Task: estimate the r²SCAN+rVV10 result for a cluster of 4 silver atoms on adsorbate-free CoSi2(111) whose surface is a Si-Co-Si trilayer (lowest-energy structure lying parallel to the surface).
Answer: minimum Ag-Ag interatomic distance in the cluster 2.85 Å, min. distance to a surface cobalt atom 2.51 Å, net Bader charge of the cluster 0.11 e, μ_spin(cluster), Hirshfeld 0.0 μ_B and adhesion energy relative to the free cluster frozen in its supported geometry (positive = bound) 9.10 eV